At the r²SCAN on r²SCAN+rVV10 geometries level, an isolated slab with 8 metal-atom layers built from bulk P21/c ZrO2 in the (-101) orientation (uncapped, lattice free to relax in plane, pre-relaxation areas) (remark: not checked against measurements) shows a surface energy (mean of both faces) of 1.42 J/m2, a ΔE vs. bulk monoclinic (P21/c) of 391.1 meV per cation and a size of the vacuum-level shift from one face to the other of 0.01 eV. At the PBEsol on r²SCAN+rVV10 geometries level, a free-standing (010) film of 6 cation layers cut from polar orthorhombic (Pca21) HfO2 (polar axis c, with 2 × (O replaced by NH) on each face per 26 Å² cell) (remark: not checked against measurements) shows a surface energy (mean of both faces, relative to the crystal and free NH3 and H2O at 0 K) of 2.98 J/m2, an E_form referenced to monoclinic P21/c bulk and free molecular NH3 and H2O at 0 K of 876.1 meV per cation, an energy of the uncleaved crystal above the bulk monoclinic phase (space group P21/c) of 60.0 meV per cation and a ΔE per O → NH substitution vs. the bare slab (NH3 in, H2O out, negative if favorable) of 0.875 eV. According to PBEsol on r²SCAN+rVV10 geometries, a polar o-phase (Pca21) Hf0.5Zr0.5O2 (100) film with 4 layers of metal ions and vacuum on both sides (polar c axis, alternating Hf/Zr planes, 2 × (O → 2 F) per 26 Å² surface cell on each side) (remark: not checked against measurements) has a surface energy (mean of both faces, relative to the crystal and free HF and H2O at 0 K) of -1.02 J/m2, an E_form referenced to monoclinic P21/c bulk and free molecular HF and H2O at 0 K of -352.4 meV per cation, an energy of the uncleaved crystal above the bulk monoclinic phase (space group P21/c) of 55.2 meV per cation, a reaction energy relative to the bare film per O replaced by 2 F, consuming HF and releasing H2O (negative if favorable) of -2.015 eV and a vacuum-level shift on going from the negatively to the positively polarised face of -0.02 eV.